DFT (PBE) predicts that cubic In3 Na1 P4 Sr1 in P-43m, #215 has a lowest ω_opt(Γ) (< 0 if imaginary) of 65.15 cm^-1. PET-OMat-S (machine-learned potential) gives Co2Pd2GeSi3 in Pm a lowest ω_opt(Γ) (< 0 if imaginary) of 117.1 cm^-1. PET-MAD-S 1.6 (machine-learned potential) predicts that orthorhombic Cr2 Mo1 O9 in Cmmm, #65 has a lowest ω_opt(Γ) (< 0 if imaginary) of -569.1 cm^-1. DFT (PBEsol) gives hexagonal Al1 V1 in P-6m2, #187 (+4.5% biaxial strain in the (0001) plane) a lowest ω_opt(Γ) (< 0 if imaginary) of 202.6 cm^-1. r2SCAN meta-GGA gives orthorhombic H1 Li1 S1 in Ama2, #40 (+6.75% shear strain between [001] and [010]) a lowest ω_opt(Γ) (< 0 if imaginary) of 79.28 cm^-1, an orientationally averaged electronic relative permittivity ε_r,∞ of 2.987 and a zero-frequency electronic refractive index (directional average) of 1.728. DFT (PBEsol) predicts that low quartz (SiO2) (+0.75% biaxial strain in the (0001) plane) has a lowest ω_opt(Γ) (< 0 if imaginary) of 116.7 cm^-1. DFT (PBE) gives Ba2ZrTiO6 in Fm-3m (at 5 GPa) (remark: doubtful) a lowest ω_opt(Γ) (< 0 if imaginary) of 106.7 cm^-1. DFT (PBE) predicts that tetragonal Bi1 Na1 S2 in P4/mmm, #123 has a lowest ω_opt(Γ) (< 0 if imaginary) of -179.7 cm^-1. MACE-MPA-0 (machine-learned potential) gives rhombohedral B6 C6 La1 Sc1 in R3m, #160 a lowest ω_opt(Γ) (< 0 if imaginary) of -168.6 cm^-1. PET-OMat-S (machine-learned potential) predicts that tetragonal Co2 Mn1 Pt1 in P4mm, #99 has a lowest ω_opt(Γ) (< 0 if imaginary) of 66.17 cm^-1. DFT (PBEsol) gives MgZn2Te3 in P3m1 a lowest ω_opt(Γ) (< 0 if imaginary) of 34.52 cm^-1, an orientationally averaged electronic relative permittivity ε_r,∞ of 7.852 and a zero-frequency electronic refractive index (directional average) of 2.802. PW91 gives trigonal Pb3 Se2 Te1 in P-3m1, #164 a lowest ω_opt(Γ) (< 0 if imaginary) of 35.66 cm^-1.